{"compound": "B2BaBi2S8Sr", "space_group": "Cm, #8", "method": "B3PW91", "remark": "doubtful: it includes the strain energy of another functional's geometry", "mixing energy relative to BaBiBS4 and SrBiBS4 in the C2/m structure [meV atom⁻¹]": 1.497}